PBE+D3 predicts that a thin film exposing the (110) face of GaAs (about 10 Å thick) has an electron affinity of 4.09 eV.
rVV10 gives Fe substituting for Ru in Ru2Cl3Br3 (Amm2) (1 in 8) (remark: doubtful) a density of states within about 0.4 eV of the Fermi level of 0.683 states/eV per atom and a spin polarisation near the Fermi level of 5.36 %.